At the r²SCAN+U+rVV10 level, monoclinic Ni(NH₃)₂C₂O₄ in C2/c shows an electron DOS mass m_de of 7.5 m_e, an effective density of states in the conduction band at room temperature of 5.1e+20 cm⁻³, an energy separation to the next conduction band of the same spin of 0.27 eV, an effective hole mass of 4.5 m_e, a hole density-of-states effective mass of 4.3 m_e and an effective density of states in the valence band at room temperature of 2.2e+20 cm⁻³.
At the r²SCAN+U level, Cs2TlCoF6 in Immm shows an electron DOS mass m_de of 24 m_e, an effective density of states in the conduction band at room temperature of 2.9e+21 cm⁻³, an energy separation to the next conduction band of the same spin of 0.24 eV, an effective hole mass of 0.98 m_e, a hole density-of-states effective mass of 1.3 m_e and an effective density of states in the valence band at room temperature of 3.7e+19 cm⁻³.